Task: estimate the DFT-HSE06 result for N on O's site near the interface of amorphous SiO2 on amorphous InGaZnO4 (0.3 Å into the amorphous SiO2 from interface 1, at a site bonded to 1 In + 1 Si + 1 Zn) (remark: one site in one model; a metastable level; includes a wider rearrangement of the stack; not converged with the cell's size; this method missed its lab check; includes rebonding).
Answer: vertical charge transition level above the VBM of amorphous InGaZnO4 (charge 0 → -1) 3.56 eV, relaxation energy after the vertical transition from charge 0 to -1 1.47 eV and offset ΔQ of the potential energy minima in the configuration coordinate diagram, 0/-1 21.4 amu^½ Å